## tetragonal Li3InGe2 [I4_1/amd, no. 141]
DFT (r2SCAN) results
magnetic moment per atom: 0.00 μ_B/atom

## Ba3Al4 [I4/mmm]
DFT (r2SCAN) results
magnetic moment per atom: 0.00 μ_B/atom

## tetragonal CaCrN2 [P4/nmm, no. 129]
DFT (PBE) results
magnetic moment per atom: 0.00 μ_B/atom

## UNBr [P4/nmm]
DFT (r2SCAN) results
remark: the magnetic order is undecided
magnetic moment per atom: 0.67 μ_B/atom

## monoclinic Mn3FeP4 [Cc, no. 9]
DFT (r2SCAN) results
magnetic moment per atom: 0.68 μ_B/atom

## V2(BO3)(CO3) [R32]
DFT (r2SCAN) results
magnetic moment per atom: 0.50 μ_B/atom

## orthorhombic Rb3Ni2F8 [Pmma, no. 51]
r2SCAN+U results
magnetic moment per atom: 0.00 μ_B/atom

## Al2SnTe4 [P4/nbm]
r2SCAN+rVV10 results
magnetic moment per atom: 0.00 μ_B/atom

## orthorhombic Tm2HfO4Br2 [Ccce, no. 68]
DFT (PBE) results
remark: 4f moments left out
magnetic moment per atom: 0.00 μ_B/atom

## Ba2FeAl3O8 [P3]
r2SCAN+U results
remark: the magnetic order is undecided
magnetic moment per atom: 0.36 μ_B/atom

## hexagonal EuOs3B2 [P6/mmm, no. 191]
DFT (r2SCAN) results
magnetic moment per atom: 0.97 μ_B/atom

## tetragonal Pb3Hf2O7 [I4/mmm, no. 139]
HSE06+D3 results
magnetic moment per atom: 0.00 μ_B/atom

## monoclinic LiBiAc2I6 [Cm, no. 8]
r2SCAN+D4 results
magnetic moment per atom: 0.00 μ_B/atom

## orthorhombic Ag3SI [Pmc2_1, no. 26]
rev-vdW-DF2 results
magnetic moment per atom: 0.00 μ_B/atom

## tetragonal Ti2Cu2In [P4/mbm, no. 127]
DFT (r2SCAN) results
magnetic moment per atom: 0.00 μ_B/atom

## tetragonal Cs3Zn2F7 [I4/mmm, no. 139]
r2SCAN+rVV10 results
magnetic moment per atom: 0.00 μ_B/atom